First-principles data

At the optB88-vdW//rev-vdW-DF2 level, *CH₃CHC(O)CHCHCHC → *CH₃CHC(O)CCHCHC + *H over Ir(111) (remark: the same calculation in rev-vdW-DF2 missed its lab check) shows an activation barrier from the adsorbed reactant of 0.87 eV.
At the RPBE//rev-vdW-DF2 level, the reaction BN* → B* + N* on Si-terminated IrSi(011) (axes b < a < c) shows an activation barrier from the adsorbed reactant of 2.70 eV.
At the RPBE//rev-vdW-DF2 level, the reaction Mo((CH3)3CN)2* → Mo(CH3C(CH2)(CH3)N)((CH3)3CN)* + H* on Si-terminated Mo3Si(110) shows an activation barrier from the adsorbed reactant of 1.13 eV.
According to optB88-vdW//rev-vdW-DF2, the reaction Ru(cymene)(chd)* → Ru(cyclo[C(C(CH3)2)CHCHC(CH3)CHCH])(chd)* + H* on Ru(10-11) (chd: 1,3-cyclohexadiene, cymene: p-cymene) (remark: the same calculation in rev-vdW-DF2 missed its lab check) has an activation barrier from the adsorbed reactant of 0.40 eV and an energy of the transition state relative to the gas-phase reactant of -1.54 eV.
At the RPBE//rev-vdW-DF2 level, *CHCHCHCC → *CCHCHCC + *H over Mo(111) shows an activation barrier from the adsorbed reactant of 0.73 eV.
According to optB88-vdW//rev-vdW-DF2, the reaction SiFI3* → SiI3* + F* on Si-terminated tetragonal MoSi2(112) (remark: the same calculation in rev-vdW-DF2 missed its lab check; an adsorbate has partly split; the path may rise further; a lower path, on which other bonds change too, may exist; the barrier may be far too high, as the path may not begin at the reactant's lowest pose; only an estimate, as no saddle converged) has an activation barrier from the adsorbed reactant of 1.92 eV.
At the optB88-vdW//rev-vdW-DF2 level, breakdown of Al(C₂H₅)₃Cl already adsorbed on Al-terminated θ-CuAl₂(001) into co-products Al(C₂H₅)₂Cl* and C₂H₅* (remark: the same calculation in rev-vdW-DF2 missed its lab check) shows an activation barrier from the adsorbed reactant of 0.37 eV.
At the RPBE//rev-vdW-DF2 level, CCHCHCHCCHCH₂CO(ads) → CH₂CHCCHCHCHC(ads) + CO(ads) on Rh(111) shows an activation barrier from the adsorbed reactant of 0.86 eV.
At the r2SCAN+rVV10//rev-vdW-DF2 level, the decomposition of chemisorbed or physisorbed CH₂NH₂ to surface-bound CHNH₂ and H on N/Ti-terminated TiN(100) (remark: the same calculation in rev-vdW-DF2 missed its lab check) shows an activation barrier from the adsorbed reactant of 1.77 eV.
At the rev-vdW-DF2 level, the reaction Al(C2H5)* → Al* + C2H5* on Al/Co-terminated CoAl(110) (remark: this method missed its lab check) shows an activation barrier from the adsorbed reactant of 1.26 eV.
According to r2SCAN+rVV10//rev-vdW-DF2, CoH(PF₃)(ads) → CoH(ads) + PF₃(ads) on Co(0001) (remark: the same calculation in rev-vdW-DF2 missed its lab check; a ligand is bound by another atom than usual) has an activation barrier from the adsorbed reactant of 0.66 eV.
At the optB88-vdW//rev-vdW-DF2 level, the reaction CH3NH2* → CH3* + NH2* on Si-terminated NbSi2(10-12) (remark: the same calculation in rev-vdW-DF2 missed its lab check; the surface itself rearranges) shows an activation barrier from the adsorbed reactant of 1.64 eV.
According to RPBE//rev-vdW-DF2, AlBrCl₂(a) → AlBrCl(a) + Cl(a) on the Al-terminated (110) face of Al₃Ti has an activation barrier from the adsorbed reactant of 0.22 eV and an energy of the transition state relative to the gas-phase reactant of -1.01 eV.
According to rev-vdW-DF2, the decomposition of chemisorbed or physisorbed CH₃CNCH₃ to surface-bound CH₃NCCH₂ and H on Al/Ni-terminated NiAl(110) (remark: this method missed its lab check) has an activation barrier from the adsorbed reactant of 1.03 eV.
At the r2SCAN+rVV10//rev-vdW-DF2 level, the reaction C6H6* → CHCHCHCHCHCH* on Cu(111) (remark: the same calculation in rev-vdW-DF2 missed its lab check) shows an activation barrier from the adsorbed reactant of 1.85 eV and an energy of the transition state relative to the gas-phase reactant of 1.04 eV.
At the rev-vdW-DF2 level, SiH₃I(a) → SiH₃(a) + I(a) on the Si-terminated (111) face of NiSi₂ (remark: this method missed its lab check) shows an activation barrier from the adsorbed reactant of 0.31 eV and an energy of the transition state relative to the gas-phase reactant of -0.07 eV.